Simulation summary

| Formula | Space group | Theory | Result |
|---|---|---|---|
| rhombohedral CaO12Pt2Sr7 | R32, #155 | r²SCAN with spin–orbit coupling | r²SCAN energy gap with spin-orbit interaction 2.71 eV |
| monoclinic Eu5Pt2 | C2/c, #15 | r2SCAN | elastic constant C44 22.6 GPa; elastic constant C55 21.6 GPa; elastic constant C66 9.8 GPa; elastic constant C15 0.9 GPa; elastic constant C25 -1.2 GPa; elastic constant C35 -0.4 GPa |